In experiments on Ta2O5 (phase not stated) at ambient pressure, the electronic permittivity is 4.84 (from refractive index squared) and the refractive index is 2.28 (at 400 nm). B-Ta2O5 (space group No. 15) (at 3 GPa) was studied in GGA-PBEsol, where its lowest optical phonon at the zone centre (negative if imaginary) equals 83.00 cm⁻¹, its mean electronic relative permittivity equals 5.710 and its long-wavelength refractive index (mean over directions) equals 2.390.